First-principles data

Calculations on [TaO(C$_{6}$H$_{8}$N$_{3}$O$_{2}$)(OH)$_{2}$]⁰(aq) (octahedral, singlet, ligand bound by 1 amine N, 1 carboxyl O and 1 ring N, protonated at ring N; ligand, in any protonation state: L-histidinate) with B3LYP-D4/C-PCM with 12 explicit outer waters yield a number of solute–outer water hydrogen bonds with the solute as acceptor of 5.